According to PBEsol, the SrAg3Ga2 (1 0 0) surface (space group C2/m, no. 12) (14.8 Å slab) has a γ_surf of 0.83 J/m^2.
At the LDA level, the Sc2BiO2 (1 0 1) surface (space group I4/mmm, no. 139) (10.5 Å slab) (remark: doubtful: it includes the strain energy of another functional's geometry) shows a γ_surf of 1.07 J/m^2.